When TmIr$_3$Ge$_7$ [R$\bar{3}$c] is calculated with r2SCAN meta-GGA (remark: 4f moments left out), the magnetization M is 0.00 Bohr magnetons per atom.

When Mn$_3$Fe [P4/mmm] is calculated with r2SCAN meta-GGA, the maximum atomic magnetic moment μ$_{max}$ is 3.78 μ_B, the μ$_{0M}$ is 1.10 T, the magnitude of the spin polarisation of the Fermi-level density of states is 76 % and the min(E$_{non}$-FM) − E$_{FM}$ is -156 meV per magnetic atom.

When CaPtP [Pmc2$_1$] is calculated with Meep, on r2SCAN+rVV10, the WGP extinction ratio at 193 nm is 24.1 dB and the transmittance of the wire-grid polariser at a wavelength of 193 nm is 28 %.

When MgHgO2 [R-3m] is calculated with r2SCAN meta-GGA, the V/N is 13.3 Å^3/atom.

We ran linear response in r2SCAN on niobium tin carbide MAX phase [P6$_3$/mmc] and found that its dimensionless e-ph coupling constant is 0.47.

When La$_6$Rh$_2$Ag [P$\bar{3}$1m] is calculated with anisotropic Eliashberg theory in r2SCAN, the anisotropic Migdal–Eliashberg critical temperature T$_c$ (r²SCAN, SOC-corrected where applicable) is 3.0 K.

We ran r2SCAN meta-GGA on orthorhombic magnesium tin nitride and found that its modulus of elasticity in shear is 67 GPa and its E-modulus is 171 GPa.

When calcite-type aluminum orthoborate is calculated with r2SCAN+rVV10, the calculated bandgap is 6.82 eV.